First-principles data

Within DFT-r2SCAN, hexagonal Dy$_3$Mn$_3$Ga$_2$Si (P-62m) is found to have a field gradient Vzz (Mn) of 3.18 ×10²¹ V/m², a field gradient's asymmetry (Mn) of 0.89, a quadrupole coupling size (Mn) of 25.4 MHz, a highest NQR line (Mn) of 6.82 MHz, a field gradient Vzz (Ga) of 2.98 ×10²¹ V/m² and a field gradient's asymmetry (Ga) of 0.86.
Within r2SCAN+rVV10, V3WTe7Se (R3m) is found to have a field gradient Vzz (W) of -20.4 ×10²¹ V/m², a field gradient's asymmetry (W) of 0.00, a field gradient Vzz (Se) of -4.13 ×10²¹ V/m² and a field gradient's asymmetry (Se) of 0.00.
Within DFT-r2SCAN, orthorhombic Fe$_6$CoIr (Cmmm) is found to have a field gradient Vzz (Co) of -0.83 ×10²¹ V/m², a field gradient's asymmetry (Co) of 0.62, a quadrupole coupling size (Co) of 8.46 MHz and a highest NQR line (Co) of 1.74 MHz.
Within DFT-r2SCAN, LaCoRuGe2 (I-4m2) is found to have a field gradient Vzz (Ge) of 8.10 ×10²¹ V/m², a field gradient's asymmetry (Ge) of 0.63, a quadrupole coupling size (Ge) of 38.4 MHz and a highest NQR line (Ge) of 6.18 MHz.